crystal  symmetry  case  method  two-signed Seebeck coefficient S (T = 300 K) [μV/K]
NaLiZn2Bi2  P-3m1  temperature: 300, doping: 20  DFT (r2SCAN)  0